## the gas-phase reaction H2O + cyclo[NHSiH2NHSiH2] → NH2SiH2NHSiH2OH, second reactant: a molecular model of a silazane ring of two Si; surface modeled: silicon nitride
ωB97X-D3(BJ) results
remark: a structure keeps a stray imaginary mode
separation between the Si and N atoms of the second reactant's reacting bond: 1.73 Å
MBO(Si–N) for the reacting bond in the second reactant: 1.05
net atomic charge of the reacting Si in reactant 2 by Hirshfeld partitioning: 0.42 e

## Si(100)-(2×1), with one F on each dimer atom, surface F atom (bonded to Si of the adsorbate; 0.5 Å above the adsorbate-free surface's top heavy atom) beside reacted SiHMe3 (split into C3H9FSi (with F from the slab, with no bond to the surface) and H (on Si)), coverage 0.85 per nm²
PBEsol ΔSCF on r2SCAN+rVV10 geometries results
remark: its lab check passed, but had no case like this; other products may be lower
F 1s XPS binding energy referred to the vacuum level of the surface before adsorption and calibrated to a single measured peak: 691.52 eV

## bare (110) face of tungsten, reaction C7H5O* + H2 → benzaldehyde + H* at a full inhibitor layer of benzaldehyde (bound by benzaldehyde → C7H5O* + ½ H2; 2.0 per nm²), slab cell with a surface area of 1.48 nm²
r2SCAN+rVV10 results
remark: this method missed its lab check on layers' densities and losses; a lower path may exist
reaction barrier from the adsorbed state: 0.58 eV
apparent barrier (transition state vs. separated reactants): 0.46 eV
largest barrier from any local minimum along the path: 0.94 eV

## H₂S adsorption complex on an isolated two-dimensional MoS₂ single layer, molecularly adsorbed at 0.72 per nm²
RPBE-D3//r2SCAN+rVV10 results
remark: not checked against measurements
E_ads (negative for stable adsorption): -0.18 eV

## C vacancy in a stack of monoclinic HfO2(001) between Ti3AlC(001) electrodes, 2.0 Å deep in the electrode from interface 1, site with 6 Ti nearest neighbours, areal density 7.5×10¹³ cm⁻²
DFT (r2SCAN) results
remark: one site in one model; not checked against measurements
formation energy at the electrode's Fermi level (against graphite): 2.12 eV

## Si-terminated bare CoSi₂(111) surface (outermost trilayer Si-Co-Si), surface Si atom (bonded to 2 Co and Si, and to F and C of the adsorbate; 0.3 Å above the adsorbate-free surface's top heavy atom) beside reacted CF (split into C (on Si) and F (on Si)), adsorbate coverage of 0.91 per nm²
PBEsol ΔSCF on r2SCAN+rVV10 geometries results
remark: its lab check passed, but had no case like this; other products may be lower
EB(Si 2p3/2) (EF = 0, calibrated to one experimental line): 100.15 eV
ΔBE(Si 2p3/2) vs. the substrate peak: 0.57 eV

## gaseous Mo(allyl)2⁻, quartet, anion of: bis(allyl)molybdenum
ωB97M-V//ωB97X-D3(BJ) results
remark: a ground state's spin is unsure
doublet–quartet electronic energy gap (ED − EQ): 0.14 eV

## SiO₂ glass, reaction Si-O + HF → Si-F + H-O of one molecule with one Si-O bond, one site picked for a low-lying product, d(Si–O) = 1.65 Å, ∠Si–O–Si = 157°, attacked Si bound to 4 O, leaving O to 2 Si
transition-state theory on r2SCAN+rVV10 results
remark: not checked against measurements; a learned potential made the glass; no tunnelling or back reaction
log10 of the frequency factor in s⁻¹ at 900 °C, zero-point term included: 12.4

## zinc-blende GaAs (F-43m), vacancy of Ga, charge -3, atom: Ga with 4 As at 2.42 to 2.49 Å, 3.9 Å from the defect
HSE06 ΔSCF on r2SCAN geometries results
remark: such values missed their lab check, which had only other elements; one k-point can split like atoms by about 0.3 eV
Ga 2p core-level binding energy shift from the defect-free crystal: -0.84 eV

## the reaction acac* → CH3C(O)CHC(CH2)O* + H* on Ru(10-15), acac: acetylacetonate
harmonic transition-state theory on RPBE//rev-vdW-DF2 results
log10(k1/s⁻¹), forward step, T = 200 °C: 5.2
log10(k1/s⁻¹), forward step, T = 300 °C: 6.5
log10(k1/s⁻¹), forward step, T = 400 °C: 7.5
log10 of the reverse reaction rate per site in s⁻¹ at unit coverages and 300 °C: 7.0

## otherwise H-passivated 4H-SiC(0001), reaction SiHCl(g) → SiHCl* (addition to dangling bonds; the Si atom bridges the two sites) at two neighbouring top atoms (bare Si and bare Si), lateral cell area of 0.98 nm²
ωB97M-V//r2SCAN+rVV10 results
remark: not checked against measurements; its electronic state is in doubt
E_rxn (product vs. separated reactants): -3.91 eV

## amorphous In-Ga-Zn oxide (In:Ga:Zn = 1:2:1), Ga atom (bonded to 4 O at 1.82 to 1.89 Å) (the lower in coupling of 2 such), defect-free, quenched sample 2
LAK on r2SCAN geometries results
remark: such values missed their lab check; a learned potential made the glass
C_Q(⁷¹Ga): -13.1 MHz

## Al(N(CH3)2)Cl adsorbed on Al-terminated γ-TiAl(110)
r2SCAN+rVV10//rev-vdW-DF2 results
remark: the same calculation in rev-vdW-DF2 missed its lab check; the slab's lower magnetic state isn't used
ΔE_form, energy zero set by solid Al and CH₄, NH₃, HCl and H₂ gases: -1.37 eV

## threefold-coordinated Si atom with one dangling bond and three N neighbours, near the interface between Si₃N₄ and the polar faces of Al₀.₂₅Ga₀.₇₅N, 1.0 Å into the amorphous Si3N4 from interface 2, the N face, (000-1), of Al0.25Ga0.75N against Si3N4, total charge +1, reaction: Si-H + H on an anion → bare Si + H2
r2SCAN + harmonic transition-state theory results
remark: one path at one site in one model; only H's modes are counted, with one too many at the saddle; no tunnelling; not checked against measurements
kH/kD for the forward reaction at 125 °C: 2.2
kH/kD for the forward reaction at 400 °C: 1.4

## gas-phase reaction [InH2(SMe)]2 → 2 InH2(SMe)
r2SCAN-D4//PBE0-D3(BJ) results
remark: not checked against measurements
dissociation enthalpy (T = 298 K): 161.7 kJ mol⁻¹

## gaseous InMe2(acac), name: (acetylacetonato)dimethylindium
ωB97X-D3(BJ) results
net Hirshfeld charge on the In atom: 0.60 e
Hirshfeld charge per methyl ligand: -0.17 e
Hirshfeld charge of the acetylacetonate ligand: -0.25 e